Calculated properties

bare Cu(111), reaction Ru(EtCp)2 → C14H17Ru* + H* (by C-H scission; Ru(EtCp)2 = bis(ethylcyclopentadienyl)ruthenium) at a full inhibitor layer of thiophene (bound by thiophene → C4H3S* + ½ H2; 4.7 per nm²), 1.48 nm² cell, gas at 10 Pa / transition-state theory on rev-vdW-DF2//r2SCAN+rVV10 (remark: not checked against measurements; a higher saddle may lie on the way; an unconfirmed saddle; assumes that the H is carried off; the inhibitors move aside, over an unknown barrier; with estimated vibrations) / lg(r_net / s⁻¹) per site, competing pathways excluded, T = 150 °C -25.9 / lg(r_net / s⁻¹) per site, competing pathways excluded, T = 250 °C -21.0 / lg(r_net / s⁻¹) per site, competing pathways excluded, T = 350 °C -17.7
clean Mo(110), reaction MoF6 → MoF4* + F* + F* at a full inhibitor layer of butanethiol (bound by BuSH → C4H9S* + ½ H2; 5.9 per nm²), less one molecule per cell,, surface cell area 1.54 nm², p = 10 Pa / transition-state theory on rev-vdW-DF2//r2SCAN+rVV10 (remark: not checked against measurements; from a constrained structure, not a true saddle; the inhibitors move aside, over an unknown barrier; with estimated vibrations) / lg(r_net / s⁻¹) per site, competing pathways excluded, T = 250 °C 4.2 / lg(r_net / s⁻¹) per site, competing pathways excluded, T = 400 °C 4.1 / lg(r_net / s⁻¹) per site, competing pathways excluded, T = 550 °C 4.1
bare Ru(0001), reaction Ru(tmm)(CO)3 → Ru(tmm)(CO)2* + CO* (Ru(tmm)(CO)3 = tricarbonyl(trimethylenemethane)ruthenium) at a full inhibitor layer of CF3C2H4SH (bound by CF3C2H4SH → C3H4SF3* + ½ H2; 5.7 per nm²), 1.57 nm² cell, gas at 10 Pa / transition-state theory on rev-vdW-DF2//r2SCAN+rVV10 (remark: not checked against measurements; from a constrained structure, not a true saddle; the final products' energy is unknown; the inhibitors move aside, over an unknown barrier; with estimated vibrations) / lg(r_net / s⁻¹) per site, competing pathways excluded, T = 150 °C -71.4 / lg(r_net / s⁻¹) per site, competing pathways excluded, T = 250 °C -58.0 / lg(r_net / s⁻¹) per site, competing pathways excluded, T = 350 °C -48.9
β-Si3N4(0001) (surface groups per nm²: 6.0 Si-H, 6.0 NH), reaction N-H* + Ru(tmm)(CO)3 → N-Ru(CO)3(tmm·H)* (Ru(tmm)(CO)3 = tricarbonyl(trimethylenemethane)ruthenium), surface cell area 1.50 nm², p = 10 Pa / transition-state theory on optB88-vdW//r2SCAN+rVV10 (remark: r2SCAN+rVV10 missed its lab check on sticking probabilities; with estimated vibrations) / lg(r_net / s⁻¹) per site, competing pathways excluded, T = 150 °C -28.5 / lg(r_net / s⁻¹) per site, competing pathways excluded, T = 250 °C -23.4 / lg(r_net / s⁻¹) per site, competing pathways excluded, T = 350 °C -19.9 / lg(r_net / s⁻¹) per site, competing pathways excluded, T = 450 °C -17.3
bare W(110), reaction Zr(NMe2)4 → Zr(NMe2)3* + NMe2* (Zr(NMe2)4 = tetrakis(dimethylamido)zirconium) at a full inhibitor layer of butanethiol (bound by BuSH → C4H9S* + ½ H2; 6.1 per nm²), 1.48 nm² cell, gas at 10 Pa / transition-state theory on rev-vdW-DF2//r2SCAN+rVV10 (remark: not checked against measurements; a surface atom is drawn up, over an unknown barrier; from a constrained structure, not a true saddle; the final products' energy is unknown; with estimated vibrations) / lg(r_net / s⁻¹) per site, competing pathways excluded, T = 150 °C -105.6 / lg(r_net / s⁻¹) per site, competing pathways excluded, T = 250 °C -86.7 / lg(r_net / s⁻¹) per site, competing pathways excluded, T = 350 °C -73.8
bare TiN(100) slab, reaction Co(CO)3(NO) → Co(CO)3* + NO* at a full inhibitor layer of butanethiol (bound by BuSH → C4H9S* + ½ H2; 5.6 per nm²), surface cell area 1.78 nm², p = 10 Pa / transition-state theory on r2SCAN+rVV10 (remark: not checked against measurements; from a constrained structure, not a true saddle; its electronic state is in doubt; other bonds change too; the inhibitors move aside, over an unknown barrier; the product can fall back, so it assumes a further step that takes 1 s; the reference layer relaxed to a lower form; the top is only an upper limit; the top may be a constrained point on the way into the layer; with estimated vibrations) / lg(r_net / s⁻¹) per site, competing pathways excluded, T = 150 °C -37.2 / lg(r_net / s⁻¹) per site, competing pathways excluded, T = 250 °C -33.1 / lg(r_net / s⁻¹) per site, competing pathways excluded, T = 350 °C -30.2
Ru(0001) surface covered by disordered RuO2 with 3.8 OH/nm² (Ru native-oxide model), reaction Ru(EtCp)2 → C14H17Ru* + H* (by C-H scission; Ru(EtCp)2 = bis(ethylcyclopentadienyl)ruthenium) at a full inhibitor layer of butanethiol (bound by BuSH + OH* → C4H9S* + H2O; 3.8 per nm²), less one molecule per cell,, surface cell area 1.57 nm², p = 10 Pa / transition-state theory on optB88-vdW//r2SCAN+rVV10 (remark: not checked against measurements; an unconfirmed saddle; its electronic state is in doubt; one patch of a glass that a learned potential made; the product can fall back, so it assumes a further step that takes 1 s; the reference layer relaxed to a lower form; with estimated vibrations) / lg(r_net / s⁻¹) per site, competing pathways excluded, T = 150 °C -26.2 / lg(r_net / s⁻¹) per site, competing pathways excluded, T = 250 °C -24.0 / lg(r_net / s⁻¹) per site, competing pathways excluded, T = 350 °C -22.5
Si(110) covered by a monolayer of hydrogen (one atom bound to each uppermost Si), reaction Si-H* + MoOCl4 → Si-Cl* + MoHOCl3, surface cell area 1.25 nm², p = 10 Pa / transition-state theory on optB88-vdW//r2SCAN+rVV10 (remark: r2SCAN+rVV10 missed its lab check on sticking probabilities; an electron probably moves on adsorption; the path was followed in a higher electronic state; with estimated vibrations) / lg(r_net / s⁻¹) per site, competing pathways excluded, T = 150 °C -8.3 / lg(r_net / s⁻¹) per site, competing pathways excluded, T = 250 °C -6.8 / lg(r_net / s⁻¹) per site, competing pathways excluded, T = 350 °C -5.8 / lg(r_net / s⁻¹) per site, competing pathways excluded, T = 450 °C -5.0